DFT results

Task: estimate the r2SCAN meta-GGA result for hexagonal Mn3Al in P63/mmc.
Answer: calculated energy band gap 0.0 eV

Q: What does r2SCAN+rVV10 give for Pr2Cd3Sb4 in Pc?
A: The volume is 31 A^3/atom.

Task: estimate the r2SCAN meta-GGA result for Lu2Fe3CoSi4 in P4/nmm.
Answer: modulus of elasticity in shear 80 GPa and elastic modulus 201 GPa

Q: What does r2SCAN meta-GGA give for BaCa2MnPHF4 in R3m?
A: The incompressibility is 64 GPa.